Q: What does RPBE on rescaled r²SCAN geometries give for an isolated [0001] nanowire with a diameter of 1 nm, made of Os (osmium) (space group P63/mmc, No. 194) (24 atoms per repeat, 300 K, current along the wire) (remark: not checked against measurements; functionals differ widely on its moments)?
A: The conductance in the ballistic limit is 10.5 G₀, the Sharvin conductance per unit cross section G_Sh/A is 1.02 ×10¹⁵ S/m², the area-normalized ballistic conductance relative to bulk is 0.721 and the conductivity normalised by its bulk value at the same constant τ is 0.278.

Q: What does HSE give for Al on Si's site near the interface of nitrided SiO2 on the polar faces of 4H-SiC (3.1 Å into the 4H-SiC from interface 1, the Si face, (0001), of 4H-SiC against nitrided SiO2) (remark: one site in one model; this method missed its lab check)?
A: The thermodynamic transition level ε(0/-1) relative to the 4H-SiC valence band maximum is 0.20 eV.

Task: estimate the rev-vdW-DF2 result for HCHO on the Sc/Si-terminated ScSi(010) surface (c < a < b setting).
Answer: smallest bond length between C of the adsorbate and Sc of the surface 2.26 Å, smallest bond length between O of the adsorbate and Sc of the surface 1.96 Å, d(C–H) in the adsorbate 1.13 Å and d(C–O) in the adsorbate 1.37 Å

Q: What does r²SCAN+rVV10 give for the reaction N-H* + EtI → N-C2H5* + HI (EtI = iodoethane) on a-Si3N4 surface bearing 4.3 NH2 groups and 4.3 NH groups per nm² (1.16 nm² cell) (remark: one patch of a glass that a learned potential made; the slab has a lower form)?
A: The Bader net atomic charge of the reacting C at the saddle point is 0.01 e and the Bader net atomic charge of the reacting I at the saddle point is -0.59 e.

Task: estimate the harmonic transition-state theory on RPBE//rev-vdW-DF2 result for the reaction of adsorbed N2H4 with adsorbed F to give adsorbed NH2NH and adsorbed HF on Mo(110) pre-covered with 10.7 F atoms per nm² (1.12 nm² cell) (remark: the layer rearranges into a higher form than its reference, and a lower one may exist; the layer has a lower arrangement that the search missed).
Answer: log10 of the forward rate constant in site⁻¹ s⁻¹ at 200 °C and unit coverages -1.6, log10 of the forward rate constant in site⁻¹ s⁻¹ at 300 °C and unit coverages 0.9 and log10 of the forward rate constant in site⁻¹ s⁻¹ at 400 °C and unit coverages 2.7

Q: What does harmonic transition-state theory on optB88-vdW//rev-vdW-DF2 give for the reaction SiH3SiH2* → SiH3* + SiH2* on Mo/Si-terminated tetragonal MoSi2(110) (remark: the same calculation in rev-vdW-DF2 missed its lab check on barriers)?
A: The log₁₀(k_−1/s⁻¹), reverse step, per site with θ = 1 for each reacting adsorbate, T = 300 °C is 8.3.

Q: What does scalar-relativistic CCSD(T) give for the He–Ti pair (neutral atoms, isolated) (lowest electronic state found, relative to the separate atoms) (remark: not checked against measurements)?
A: The interatomic potential at 2 Å is 0.692 eV, the interatomic potential at 2.2 Å is 0.513 eV and the interatomic potential at 2.4 Å is 0.373 eV.

Q: What does r²SCAN on r²SCAN+rVV10 geometries give for an O atom (in CO2; bonded to C, and to Si of the surface) of reacted CO2 (inserted into a surface Si-Si bond) on OH/H-terminated Si(100)-(2×1) (one of each per dimer, all OH on the same side of the dimer row) (coverage 0.85 per nm²) (remark: other products may be lower)?
A: The ground-state q_Bader(O) is -1.40 e, the Bader charge on O in the core-hole state, including the charge of the hole is -0.82 e and the core-hole-induced increase in the adsorbate's Bader electron count (overestimates CT) is 0.37.

Task: estimate the RPBE//rev-vdW-DF2 result for the reaction cyclo[C(CH2CH3)CH2CH2CHCH]* → EtCpH* + H* on Al-terminated RuAl(100) (EtCpH: 1-ethylcyclopentadiene) (remark: not checked against measurements).
Answer: ΔE of reaction with adsorbates at infinite separation 0.28 eV

Task: estimate the GGA-PBEsol result for polar orthorhombic (Pca21) ZrO2 with Ca on 3.12% of the cation sites and compensating vacancies on 1.56% of the O sites ((111) film at -3% biaxial strain, one quasi-random Zr31CaO63 cell, single domain, axis 1 the long one and 3 along the polarization as counted from fluorite) (remark: not checked against measurements).
Answer: elastic stiffness C11 400 GPa, elastic stiffness C22 376 GPa, elastic stiffness C33 353 GPa, elastic stiffness C23 126 GPa, elastic stiffness C13 143 GPa and elastic stiffness C12 178 GPa

Task: estimate the HSE06 + Boltzmann transport with a constant relaxation time result for Sc5Ge3 (space group P63/mcm) (r2SCAN structure) (remark: the same calculation in r2SCAN missed its lab check on Hall coefficients for a constant mean free path).
Answer: ordinary low-field Hall coefficient R_H for B ∥ a at 295 K (negative for electrons) -0.194 ×10⁻¹⁰ m³/C, ordinary weak-field Hall coefficient at 295 K with the field along the c axis (negative for electron-like carriers) 2.08 ×10⁻¹⁰ m³/C and ordinary ⟨R_H⟩ (295 K, B → 0, orientation average) 0.563 ×10⁻¹⁰ m³/C

Task: estimate the harmonic transition-state theory on RPBE//rev-vdW-DF2 result for the step in which adsorbed Ir(CH2CHCH2)3 and adsorbed O react to give adsorbed Ir(CH2CHCH2)2 and adsorbed CH2CH(CH2)O on Ir(211) (remark: the path may rise further; a much lower path may exist; only an estimate, as no saddle converged; further bonds break past the saddle).
Answer: log10 of the forward rate constant in site⁻¹ s⁻¹ at 200 °C and unit coverages -36.9, log10 of the forward rate constant in site⁻¹ s⁻¹ at 300 °C and unit coverages -27.8, log10 of the forward rate constant in site⁻¹ s⁻¹ at 400 °C and unit coverages -21.3 and log₁₀(k_−1/s⁻¹), reverse step, per site with θ = 1 for each reacting adsorbate, T = 300 °C -29.1